DFT results

formula	system	functional	remark	Mo 3d5/2 binding energy (referenced to the Fermi level, calibrated to one measured line) [eV]	binding energy offset of the molybdenum 3d5/2 photoemission peak from the substrate's own peak [eV]
bare Mo(110)	surface Mo atom (bonded to 10 Mo, and to Al of the adsorbate; level with the adsorbate-free surface's top heavy atom; one of 3 alike) beside the adsorbed product of the step AlMe* → Al* + Me* (earlier: AlMe3 monomer dissociates at its bond to Me, then the fragment gives Me to the face), coverage 0.89 per nm²	PBEsol ΔSCF on r2SCAN+rVV10 geometries	its lab check passed, but had no case like this; the product may have lower forms	227.55	-0.34